YAg₂Al (1 1 0) (No. 225), 11.9 Å film / HISS / D(E) averaged from about 0.2 eV below to about 0.2 eV above EF: 0.394 states/eV per atom
Co₂PtNi₈ (1 0 0) (No. 12), 12.3 Å film / HISS (remark: doubtful: it includes the strain energy of another functional's geometry) / specific surface energy: 1.0 J m⁻²
FeCo₄Ni₄ (0 0 1) (No. 139), 6.9 Å film / PET-OMat-S (machine-learned potential) / specific surface energy: 2.5 J m⁻²
HfZr2S6 (P-31m), sheet, 1 layer / HLE17 / E_vac − E_VBM: 8.1 eV
Ni2As (Fm-3m), (111) surface, 15.6 Å film / MACE-MPA-0 (machine-learned potential) / specific surface energy: 0.9 J m⁻²
chalcopyrite copper indium diselenide, W on the Cu site, 10% W / r2SCAN / unit-cell parameter a: 5.840 Å / c-axis length: 11.74 Å / average distance from the dopant site to its 4 nearest neighbors: 2.421 Å / relative change in volume per atom: 1.912 %
aluminate sodalite Cd₄Al₆O₁₂S, neutral vacancy on the Cd sublattice, 46-atom cell / r²SCAN+D4 / net spin magnetisation per cell: 2 Bohr magnetons / max. atomic spin moment ms: 0.668 Bohr magnetons
TaCo₂In (1 1 0) (No. 225), 8.6 Å film / mBEEF (remark: doubtful: it includes the strain energy of another functional's geometry) / specific surface energy: 2.1 J m⁻²
RhNbO₄, (001) thin film, about 13 Å thick (on the ordered crystal's own axes) / HISS+SOC / electron affinity (EA): 4.9 eV
Ga2AlAsTe2S (Cm) / MGGAC (remark: doubtful) / electron effective mass: 0.32 mₑ
HfSSe (No. 12), two-dimensional (2D) nanosheet, 3 layers / HSE06+D3(BJ) / theoretical energy gap: 1.4 eV
RuRh, (101̄1) thin film, about 9 Å thick ({20-21} on the underlying hexagonal axes), with Co for the outermost Rh / PBEsol / magnetic moment per atom: 0.3 μ_B/atom